Computed values

[DFT-HSE06] diamond cubic Si (Fd-3m), Te on Si's site next to a vacancy of Si, charge 0, spin 1, about C3v symmetry, nucleus: Si with 3 Si at 2.35 to 2.37 Å, with the most spin, mean of 3 alike (remark: the ground state is unsure; the isotropic part lacks core polarization): isotropic ²⁹Si hyperfine coupling a = -203 MHz, axial ²⁹Si hyperfine coupling b (A∥ = a + 2b) = -18.4 MHz
[PBEsol on HSE06 geometries] α-quartz silica, complex of B substituting for Si and interstitial Li (B_Si–Liᵢ), charge -1, spin 1/2, about C1 symmetry, nucleus: Si with 4 O at 1.66 to 1.75 Å and 1 Li at 2.60 Å, with the most spin (remark: this charge is never the stable one; the isotropic part lacks core polarization): isotropic ²⁹Si hyperfine coupling a = -686 MHz, axial ²⁹Si hyperfine coupling b (A∥ = a + 2b) = -30.3 MHz
[DD-PBE0 on HSE06 geometries] 3C-silicon carbide (F4̄3m, #216), W substituting for Si (W_Si), 3C polytype, charge 0, spin 1, about Td symmetry, nucleus: Si with 4 C at 1.88 to 1.89 Å, 5.35 Å from the atom with the most spin, mean of 12 alike (remark: the isotropic part lacks core polarization): isotropic ²⁹Si hyperfine coupling a = -1.28 MHz, axial ²⁹Si hyperfine coupling b (A∥ = a + 2b) = -0.09 MHz
[PBEsol on HSE06 geometries] sinoite (disilicon dinitride oxide), Cr substituting for Si (Cr_Si), charge 0, spin 1, about C1 symmetry, nucleus: Si with 1 O at 1.62 Å and 3 N at 1.71 to 1.73 Å, 3.0 Å from the atom with the most spin (remark: the isotropic part lacks core polarization): isotropic ²⁹Si hyperfine coupling a = -12.3 MHz, axial ²⁹Si hyperfine coupling b (A∥ = a + 2b) = -1.14 MHz
[DFT-HSE06] zinc blende Si₀.₅Ge₀.₅, Ir substituting for Si (Ir_Si), an ordered alloy, charge 0, spin 1/2, about C3v symmetry, nucleus: Si with 4 Ge at 2.40 Å, 7.93 Å from the atom with the most spin, mean of 3 alike (remark: rough, as it's sensitive to the k-mesh; the isotropic part lacks core polarization): isotropic ²⁹Si hyperfine coupling a = -4.84 MHz, axial ²⁹Si hyperfine coupling b (A∥ = a + 2b) = -1.06 MHz